Computed values

According to DFT (r2SCAN), AuBaSi (Pmma) (constrained to the SrAuSi lattice) has an electron-phonon coupling constant λ of 0.404 and an electrons' mean free path at 300 K of 8.948 nm.
At the DFT (PBEsol) level, GeIrSi (Pmn2_1) shows a lowest optical phonon at the zone centre (negative if imaginary) of 59.90 cm⁻¹.
At the DFT (PBEsol) level, PSeTi (Immm) shows a volume of 16 Å³ per atom.
According to DFT (r2SCAN), Au10CoNi (I4/mmm) (remark: not the ground state) has a calculated band gap of 0.0 eV.